Computed values

With MS2, we obtain for In5N4P [I-4m2] a mean density of states in a window of roughly ±0.2 eV centred on EF of 0.104 states/eV per atom.

With LDA+SOC, we obtain for C15 ZrCr2 a mean density of states in a window of roughly ±0.2 eV centred on EF of 0.686 states/eV per atom.

Calculations on Ag5Sn [Amm2] with vdW-DF yield a mean density of states in a window of roughly ±0.2 eV centred on EF of 0.282 states/eV per atom.

With optB88-vdW, we obtain for Ba4Pt2AuZn [P-6m2] (remark: doubtful: the average over energy may be far from the value at the Fermi level itself, and can even change the other way) a mean density of states in a window of roughly ±0.2 eV centred on EF of 0.735 states/eV per atom.